[RPBE] Fe2Si (P-3m1), (0001) surface, slab: large: COOH adsorption energy using the revised PBE functional of Hammer, Hansen and Nørskov = -0.77 eV, HCOO adsorption energy using the revised PBE functional of Hammer, Hansen and Nørskov = -1.91 eV, ΔE_COOH* − ΔE_HCOO* calculated with RPBE = 1.140 eV
[RPBE] In3Se4S (Cm, No. 8), (001) facet, slab: large: COOH adsorption energy using the revised PBE functional of Hammer, Hansen and Nørskov = 0.11 eV
[RPBE] Ni6Au3Ga2 (P-1, No. 2), (001) facet: COOH adsorption energy using the revised PBE functional of Hammer, Hansen and Nørskov = 0.22 eV, HCOO adsorption energy using the revised PBE functional of Hammer, Hansen and Nørskov = 0.07 eV, ΔE_COOH* − ΔE_HCOO* calculated with RPBE = 0.15 eV
[RPBE] MgFe6Ge6 (P6/mmm), (0001) surface: COOH adsorption energy using the revised PBE functional of Hammer, Hansen and Nørskov = 0.10 eV, HCOO adsorption energy using the revised PBE functional of Hammer, Hansen and Nørskov = -0.50 eV, ΔE_COOH* − ΔE_HCOO* calculated with RPBE = 0.59 eV
[RPBE] GeAs (I4mm), (101) surface, slab: large: COOH adsorption energy using the revised PBE functional of Hammer, Hansen and Nørskov = -0.33 eV, HCOO adsorption energy using the revised PBE functional of Hammer, Hansen and Nørskov = -0.84 eV, ΔE_COOH* − ΔE_HCOO* calculated with RPBE = 0.51 eV
[RPBE] Au4AlS2 (P-3, No. 147), (0001) facet: COOH adsorption energy using the revised PBE functional of Hammer, Hansen and Nørskov = -0.71 eV
[RPBE] CoTeS (Pca2_1, No. 29), (012) facet, slab: large: COOH adsorption energy using the revised PBE functional of Hammer, Hansen and Nørskov = -0.03 eV, HCOO adsorption energy using the revised PBE functional of Hammer, Hansen and Nørskov = -0.07 eV, ΔE_COOH* − ΔE_HCOO* calculated with RPBE = 0.04 eV
[RPBE] D03 Fe3Si, (110) facet, slab: large: COOH adsorption energy using the revised PBE functional of Hammer, Hansen and Nørskov = -1.06 eV, HCOO adsorption energy using the revised PBE functional of Hammer, Hansen and Nørskov = -1.16 eV, ΔE_COOH* − ΔE_HCOO* calculated with RPBE = 0.10 eV
[RPBE] Cu2SbS (P-3m1, No. 164), (01-13) facet, slab: large: COOH adsorption energy using the revised PBE functional of Hammer, Hansen and Nørskov = -0.27 eV
[RPBE] ReAu3AlSi (P4/nmm, No. 129), (001) facet: COOH adsorption energy using the revised PBE functional of Hammer, Hansen and Nørskov = -0.07 eV, HCOO adsorption energy using the revised PBE functional of Hammer, Hansen and Nørskov = -0.47 eV, ΔE_COOH* − ΔE_HCOO* calculated with RPBE = 0.39 eV
[RPBE] FeCoAlB (F-43m, No. 216), (100) facet, slab: large: COOH adsorption energy using the revised PBE functional of Hammer, Hansen and Nørskov = -1.59 eV, HCOO adsorption energy using the revised PBE functional of Hammer, Hansen and Nørskov = -1.91 eV, ΔE_COOH* − ΔE_HCOO* calculated with RPBE = 0.32 eV
[RPBE] Bi3Sb2S2 (R-3m), (0001) surface: COOH adsorption energy using the revised PBE functional of Hammer, Hansen and Nørskov = 0.06 eV
[RPBE] Ni5GeB2 (I4/mcm, No. 140), (001) facet, slab: large: COOH adsorption energy using the revised PBE functional of Hammer, Hansen and Nørskov = 0.16 eV, HCOO adsorption energy using the revised PBE functional of Hammer, Hansen and Nørskov = -0.58 eV, ΔE_COOH* − ΔE_HCOO* calculated with RPBE = 0.74 eV
[RPBE] Cu3GaS4 (I-42m, No. 121), slab: large: COOH adsorption energy using the revised PBE functional of Hammer, Hansen and Nørskov = -0.41 eV, HCOO adsorption energy using the revised PBE functional of Hammer, Hansen and Nørskov = -0.18 eV, ΔE_COOH* − ΔE_HCOO* calculated with RPBE = -0.23 eV
[RPBE] Co3Ga2Ge (Pmma), (001) surface, slab: large: COOH adsorption energy using the revised PBE functional of Hammer, Hansen and Nørskov = -0.22 eV, HCOO adsorption energy using the revised PBE functional of Hammer, Hansen and Nørskov = -0.76 eV, ΔE_COOH* − ΔE_HCOO* calculated with RPBE = 0.54 eV
[RPBE] NiCu2Au13 (I4/mmm, No. 139), (111) facet: COOH adsorption energy using the revised PBE functional of Hammer, Hansen and Nørskov = -0.13 eV, HCOO adsorption energy using the revised PBE functional of Hammer, Hansen and Nørskov = -0.33 eV, ΔE_COOH* − ΔE_HCOO* calculated with RPBE = 0.20 eV